Simulation summary

At the LDA level, titanium-site vanadium in AlPtCoTi (I-4m2) (1 in 8) shows a density of states within about 0.4 eV of the Fermi energy of 0.699 states/eV per atom, a near-EF spin polarization of 6.57 %, a total spin moment per cell of 1.077 μB and a largest on-site spin moment of 0.715 μB. According to HSE06, a neutral Fe vacancy (next to 4 Fe, 6 Ni and 2 Pd) in Fe6PdNi5 (Cmmm) (36-atom cell) (remark: doubtful) has a total spin moment per cell of 65.05 μB. At the r²SCAN level, a (110) film of CdLu (about 13 Å thick) shows a density of states within about 0.2 eV of the Fermi energy of 0.755 states/eV per atom. At the PBEsol level, gold-site platinum in InAu2Ni (P4/mmm) (1 in 16) shows a ΔE_sub of -0.51 eV. At the r²SCAN level, a (110) slab of Ir4RuY5 (P4/mmm) (4.8 Å film) (remark: doubtful) shows a density of states within about 0.2 eV of the Fermi energy of 0.478 states/eV per atom. According to r2SCAN+SOC, the (100) surface of RuRh2Pt (I-4m2) (3.8 Å film) has a density of states within about 0.2 eV of the Fermi energy of 1.786 states/eV per atom. According to optB88-vdW, a neutral Si vacancy (site 3 of 3) in SnGe12Si3 (Pm) (32-atom cell) has a calculated HOMO-LUMO energy gap ΔEHL of 0.000 eV. At the r2SCAN0 level, Au3Rb2CsSb2 (C2/m) shows a median optical transition energy of 4.254 eV. At the PBEsol0 level, neutral indium on the phosphorus site (next to 4 Al) in Al5InP6 (C222) (24-atom cell) (remark: doubtful: a missing or small moment may come from starting with too little spin, or none) shows a calculated largest energy gap near the Fermi level of 0.502 eV, a calculated HOMO-LUMO energy gap ΔEHL of 0.000 eV, a total spin moment per cell of 0.000 μB and a largest on-site spin moment of 0.000 μB. At the HSE06 level, a (010) slab of Ga4Sr3 (Immm) (7.1 Å film) shows a calculated bandgap energy of 0.00 eV. At the r2SCAN+rVV10 level, InPdBa (C2/m) shows a density of states within about 0.2 eV of the Fermi energy of 0.613 states/eV per atom. At the HISS level, tellurium-site bromine (7-fold site) in Au2CuTe4 (C2/m) (1 in 16) shows a density of states within about 0.4 eV of the Fermi energy of 0.381 states/eV per atom. According to PET-OMAD-S (machine-learned potential), IrPTe (Pca21) has a GH of 97.50 GPa, an aggregate Young's modulus Y (VRH) of 242.4 GPa, an isotropic Poisson ratio (VRH) of 0.243, a speed of sound (longitudinal, polycrystalline) of 5.219 km s⁻¹, an aggregate shear-wave velocity VS of 3.040 km s⁻¹ and a Debye temperature ΘD from the average sound velocity of 380.3 K. According to PBEsol, neutral arsenic on the gallium site (next to 2 As and 2 P) in Ga4NPAs2 (Amm2) (32-atom cell, from the pure elements) has a ΔEf of 1.19 eV. At the PET-OMat-S (machine-learned potential) level, Ru2TaNbC3 (P-1) shows a bulk modulus B of 186 GPa. At the PBEsol+DMFT level, NiZn2MgO4 (Cmmm) shows a maximum dynamically screened moment of a d shell in the paramagnetic state of 1.894 μB and a max. d-shell μ_inst of 1.920 μB. At the r²SCAN level, a (100) film of Co2CaP2 (about 8 Å thick (on the ordered crystal's own axes), with Sr for the outermost Ca) shows a density of states within about 0.2 eV of the Fermi energy of 0.714 states/eV per atom. At the r²SCAN level, cadmium-site gallium in CdMg3S4 (P-43m) (1 in 8) (remark: doubtful: the moment doesn't fit the electron count, so bands are partly filled on this k-mesh) shows a calculated largest energy gap near the Fermi level of 2.727 eV and a calculated HOMO-LUMO energy gap ΔEHL of 0.000 eV. At the HSE06 level, Zr6C4NO (C2/m) shows a V/N of 12.6 Å³ per atom. According to vdW-DF-cx, a (11-20) slab of potassium hexafluorophosphate (R-3) (7.3 Å film) has an E_vac − E_VBM of 8.97 eV. At the r²SCAN level, the (10-10) surface of Y3Sb2Te (P-3m1) (11.2 Å film) shows a surface energy of 1.43 J/m². At the HSE06 level, a neutral O interstitial in SrIn5 (P6/mmm) (36-atom cell, Sr-rich) (remark: doubtful: it includes the strain energy of another functional's geometry) shows a ΔEf of -2.38 eV. According to r²SCAN, the (110) surface of CsRbTe3 (Cmc21) (13.7 Å film) has an E_vac − E_VBM of 4.03 eV. According to PBEsol+DMFT, Ti substituting for W (14-fold site) in W (Pm-3n) (6.25% Ti) has a maximum dynamically screened moment of a d shell in the paramagnetic state of 0.041 μB and a max. d-shell μ_inst of 1.581 μB.